Simulation summary

Calculations on an O atom (neighbours Ga at 1.80 Å (which has 4 O), Ga at 1.94 Å (5 O), Zn at 1.99 Å (3 O); 3.05 Å from the defect) at interstitial H (charge -1; as H on metal; nearest metals Zn at 1.7 Å, Zn at 1.8 Å, Zn at 3.5 Å, Ga at 3.6 Å and In at 3.7 Å) in amorphous InGaZnO4 of low density (5.24 g/cm³) with LAK on r²SCAN geometries (remark: such values missed their lab check; a learned potential made the glass; usually not the lowest form at this charge; includes a lasting rearrangement of the glass; the sign means little, as η is near 1) yield a ¹⁷O quadrupole coupling constant (C_Q) of 4.34 MHz and an EFG tensor asymmetry of 0.96.
Calculations on an O atom (bonded to 2 In and 1 Zn at 1.94 to 2.06 Å) in a-In–Ga–Zn–O with cation ratio In:Ga:Zn = 3:1:2 (no defects, quench #1) with LAK on r²SCAN geometries (remark: such values missed their lab check; a learned potential made the glass) yield a ¹⁷O quadrupole coupling constant (C_Q) of 4.27 MHz.
With r²SCAN, we obtain for an O atom (bonded to 1 In and 3 Zn at 1.94 to 2.29 Å) in amorphous In-Zn-O with In:Zn = 1:1 (no defects, quench #1) (remark: such values missed their lab check; a learned potential made the glass) a ¹⁷O quadrupole coupling constant (C_Q) of -2.18 MHz and an EFG tensor asymmetry of 0.32.
Calculations on an O atom (bonded to 1 In, 2 Ga and 1 Zn; 3.92 Å from the defect) at interstitial H (charge +1; as a hydroxyl; nearest metals Zn at 2.5 Å, Zn at 2.5 Å, Zn at 2.5 Å, Ga at 3.2 Å and Ga at 3.2 Å) in a-In–Ga–Zn–O with cation ratio In:Ga:Zn = 1:2:1 with HSE06 on r²SCAN geometries (remark: such values missed their lab check; a learned potential made the glass) yield a ¹⁷O quadrupole coupling constant (C_Q) of 2.72 MHz.